First-principles data

## tetragonal Co2Pt(001) surface in I41/amd, no. 141, film thickness 16.4 Å
DFT (PBEsol) results
net magnetization: 1.32 μB/atom

## rhombohedral CsRb4CuSb2 in R-3m, no. 166
DFT (PBEsol) results
average volume per atom: 39.2 Å3/atom

## TiNb14Al in P4/mmm, neutral Nb vacancy (site 1 of 5), 32-atom cell, from the pure elements
DFT (PBEsol) results
formation energy E_f: 2.62 eV

## monoclinic LaAuS2(010) surface in C2/m, no. 12, film thickness 4.6 Å
r²SCAN+D3(BJ) results
CBM depth below vacuum: 3.19 eV

## trigonal K2TcF6 in P-3, no. 147, K-site Ba, substituted fraction x = 1/6
vdW-DF-cx results
remark: doubtful: the average over energy may be far from the value at the Fermi level itself, and can even change the other way
density of states N(E) averaged over approximately EF ± 0.4 eV: 0.921 states/eV per atom

## CuTi2O5 in C2/c
DFT (LDA) results
remark: doubtful
calculated largest eigenvalue gap in the neighborhood of the Fermi level: 0.600 eV

## orthorhombic RbLiBr2 in Immm, no. 71, neutral Li monovacancy, supercell size: 40 atoms
DFT (r2SCAN) results
average outward relaxation of the first-neighbor shell around the defect: -0.079 Å
largest atomic shift in the host crystal: 0.426 Å

## CaZrNi2Sb2 in R3m, (11-20) surface, 4.3 Å film
DFT (PBEsol) results
calculated smallest valence-to-conduction band gap at the same k-point: 0.403 eV

## orthorhombic Pd3NiZn2(010) surface in Cmmm, no. 65, film thickness 6.3 Å
HISS results
remark: doubtful: it includes the strain energy of another functional's geometry
E_surf: 1.36 J/m^2

## SiSbSe3, two-dimensional structure
HISS+SOC results
calculated largest eigenvalue gap in the neighborhood of the Fermi level: 1.809 eV
calculated energy separation between the highest filled and lowest empty states: 1.809 eV

## trigonal Ti6In2O(10-10) surface in P-3m1, no. 164, film thickness 5.1 Å
DFT (r2SCAN) results
E_surf: 1.75 J/m^2

## rhombohedral ZrPd4Al3(10-10) surface in R-3m, no. 166, film thickness 3.8 Å
DFT (r2SCAN) results
electron work function: 3.85 eV